First-principles data

At the r2SCAN+rVV10 level, hafnium zirconium carbide (HfZr3C4) [Pm-3m] (remark: doubtful: it includes the strain energy of another functional's geometry) shows an energy of mixing ΔE_mix (reference states: ZrC and HfC, both in space group Fm-3m) of 4.442 meV/atom.